First-principles data

NaLiWO$_{4}$ (Imma)
functional: r2SCAN
static dielectric constant: 16

Hg$_{2}$CdO$_{2}$(SO$_{4}$) (P$\bar{1}$)
functional: r2SCAN+rVV10
calculated least direct gap: 2.05 eV

AlMoO$_{4}$ (C2/m)
functional: r2SCAN+D4
lowest optical vibration: 136 cm⁻¹
highest vibration at Γ, with the longitudinal shift: 901 cm⁻¹
total width of the hyperbolic ranges: 661 cm⁻¹

InAsO4 (I-4)
functional: HSE06
formation energy: -1.4 eV/atom
experiment: InAsO4 (phase not stated): formation enthalpy = -233.8 kcal/mol (298 K)